First-principles data

hexagonal AlBNSb (P6̄m2) by rVV10 (remark: doubtful: it relaxed to a cell whose proportions differ from the given one's by over 8%) -> lowest zone-center optical phonon frequency (negative if imaginary) -217.3 cm⁻¹
trigonal ordered Si₀.₅Sn₀.₅ (P3̄m1) by PET-OMAD-S (machine-learned potential) -> lowest zone-center optical phonon frequency (negative if imaginary) 61.17 cm⁻¹
MoSe₂, 2D form, +2% uniaxial strain in its plane, at right angles to a shortest lattice vector by GFN1-xTB (tight binding) -> lowest zone-center optical phonon frequency (negative if imaginary) 136.7 cm⁻¹
AgCuNiSn (F-43m) by PBE -> lowest zone-center optical phonon frequency (negative if imaginary) 109.2 cm⁻¹
tetragonal Mg₂LaTaO₆ (P4/mmm) by PBEsol -> lowest zone-center optical phonon frequency (negative if imaginary) -335.6 cm⁻¹
cuprite Cu₂O, -1.2% biaxial strain in the (111) plane by rigid-ion Morse (force field) -> lowest zone-center optical phonon frequency (negative if imaginary) -45.63 cm⁻¹
ZnO (F-43m), -0.5% biaxial strain in the (111) plane by Tersoff (force field) -> lowest zone-center optical phonon frequency (negative if imaginary) 665.6 cm⁻¹
rhombohedral Al₂NP (R3m), -1.5% biaxial strain in the (0001) plane by PBEsol -> lowest zone-center optical phonon frequency (negative if imaginary) 145.1 cm⁻¹
SnSi7C8 (Cm) by PET-OMat-S+D3(BJ) (machine-learned potential) -> lowest zone-center optical phonon frequency (negative if imaginary) 121.6 cm⁻¹
monoclinic Ga₂Al₂GeO₈ (C2/m) by MACE-MPA-0 (machine-learned potential) -> lowest zone-center optical phonon frequency (negative if imaginary) 142.4 cm⁻¹
γ′-Ni₃Ga by r²SCAN -> lowest zone-center optical phonon frequency (negative if imaginary) 179.8 cm⁻¹
rhombohedral NaLiTa₂O₆ (R3) by PBEsol -> lowest zone-center optical phonon frequency (negative if imaginary) 123.7 cm⁻¹, average electronic part of the relative permittivity 5.115, polarization-averaged long-wavelength refractive index 2.262, extraordinary minus ordinary refractive index 0.011
rhombohedral ordered In₀.₂₅Ga₀.₇₅Sb (R3m), at 8 GPa by PET-OMat-S (machine-learned potential) -> lowest zone-center optical phonon frequency (negative if imaginary) 11.17 cm⁻¹
B2 NiAl (Pm3̄m), +1.5% biaxial strain in the (001) plane, other dimensions held by MACE-MPA-0 (machine-learned potential) -> lowest zone-center optical phonon frequency (negative if imaginary) 253.8 cm⁻¹
ordered In₀.₅Ga₀.₅Se, 2D form by LDA -> lowest zone-center optical phonon frequency (negative if imaginary) 45.49 cm⁻¹
tetragonal RuNi (P4/mmm) by PET-OMAD-S (machine-learned potential) -> lowest zone-center optical phonon frequency (negative if imaginary) 196.2 cm⁻¹